Computed values

r²SCAN run on InPuO4 (space group Cmmm) finished: electron density of states mass = 11 m_e, effective density of conduction states at 300 K = 9.1e+20 per cm³, distance to the next conduction band of its spin = 0.04 eV, hole mass = 2.0 m_e, hole density of states mass = 3.0 m_e, effective density of valence states at 300 K = 1.3e+20 per cm³
r²SCAN run on ZrTi2O6 (space group P1) finished: electron density of states mass = 8.5 m_e, effective density of conduction states at 300 K = 6.2e+20 per cm³, distance to the next conduction band = 0.05 eV, hole mass = 3.4 m_e, hole density of states mass = 3.1 m_e, effective density of valence states at 300 K = 1.4e+20 per cm³